Calculated properties

At the r2SCAN meta-GGA level, the MnP-type NiSi (011) twin boundary with W in place of Si (solute coverage of 1.51 nm⁻²) (remark: not checked against measurements) shows a segregation energy from the same sort of site in bulk NiSi (negative if bound) at the most stable site of -0.05 eV.

At the HSE06 on r2SCAN+rVV10 geometries level, anatase TiO2 with 1 La for Ti and 1 Sb for Ti in 16 formula units (lowest arrangement found, stress-free) (remark: the same calculation in r2SCAN+rVV10 missed its lab check; the rutile cell is partly reconstructed; the rutile cell can't hold a distortion that may lower it; these methods wrongly put other TiO2 phases below rutile) shows an energy relative to rutile of -72.5 meV per formula unit.